Calculated properties

Ta2AsP (space group P-6m2), neutral vacant Ta site (Va(Ta)), 36-atom cell, chemical potentials of the pure elements by PW91 (remark: doubtful: it includes the strain energy of another functional's geometry) → defect formation enthalpy ΔH_f 3.73 eV
zinc-blende SiSn, neutral vacant Si site (Va(Si)), 32-atom simulation cell, Sn-rich chemical potentials by r2SCAN (remark: doubtful: it includes the strain energy of another functional's geometry) → defect formation enthalpy ΔH_f 2.39 eV
InGaNAs (space group P3m1), neutral As vacancy (next to 4 In), 32-atom cell, from the pure elements by PET-MAD-S 1.6 (machine-learned potential) → defect formation enthalpy ΔH_f 0.14 eV
Ga4SeS3 (space group P3m1), neutral Se-on-S antisite (site 1 of 3), 32-atom cell, from the pure elements by LDA (remark: doubtful: it includes the strain energy of another functional's geometry) → defect formation enthalpy ΔH_f 0.46 eV
CuAl2SiN4 (space group P-6m2), neutral Al on the Cu site (Al(Cu)), 32-atom cell, chemical potentials of the pure elements by PBEsol → defect formation enthalpy ΔH_f -3.99 eV
Sn3Ge (space group P-4m2), neutral vacant Ge site (Va(Ge)), 32-atom supercell at -1.6% equibiaxial strain parallel to (001), Ge-rich growth conditions by r2SCAN (remark: doubtful: it includes the strain energy of another functional's geometry) → defect formation enthalpy ΔH_f 2.13 eV
ZrPt3Si4 (space group Pm), neutral Zr vacancy, 32-atom cell, from the pure elements by PET-MAD-S 1.6 (machine-learned potential) → defect formation enthalpy ΔH_f 2.06 eV
paratellurite (tellurium dioxide), neutral vacant O site (Va(O)), 24-atom simulation cell, Te-rich chemical potentials by PBE → defect formation enthalpy ΔH_f 0.98 eV
ZrTiCoSi2 (space group I-4m2), neutral Co vacancy, 25-atom cell, from the pure elements by PBE (remark: doubtful: it includes the strain energy of another functional's geometry) → defect formation enthalpy ΔH_f 1.65 eV
GaAl6PAs6 (space group P1), neutral P on the As site (P(As)) (site 6 of 6), 28-atom cell, chemical potentials of the pure elements by r²SCAN+D3(BJ) (remark: doubtful: it includes the strain energy of another functional's geometry) → defect formation enthalpy ΔH_f -0.13 eV
PbSi3C3Sn, neutral C vacancy (site 1 of 3) in a sheet, 32-atom cell, from the pure elements by MACE-MPA-0 (machine-learned potential) → defect formation enthalpy ΔH_f 2.99 eV
NiPt3Si4 (space group I4mm), neutral vacant Si site (Va(Si)) (next to 1 Ni and 5 Pt), 32-atom cell, chemical potentials of the pure elements by PBE → defect formation enthalpy ΔH_f 0.72 eV
Mg3ZnO4 (space group R-3m), neutral vacant Zn site (Va(Zn)), 32-atom cell, chemical potentials of the pure elements by LDA → defect formation enthalpy ΔH_f 5.68 eV
AlIn3P4 (space group P-43m), neutral P on the In site (P(In)), 32-atom cell, chemical potentials of the pure elements by r2SCAN → defect formation enthalpy ΔH_f 2.84 eV
Ge3SSeTe (space group P3m1), neutral Ge on the S site (Ge(S)), 24-atom cell, chemical potentials of the pure elements by PET-OMat-S (machine-learned potential) → defect formation enthalpy ΔH_f 1.42 eV
half-Heusler ScNiSb (space group F-43m), neutral Sb interstitial, 24-atom cell, from the pure elements by r²SCAN+rVV10 (remark: doubtful: it includes the strain energy of another functional's geometry) → defect formation enthalpy ΔH_f 5.71 eV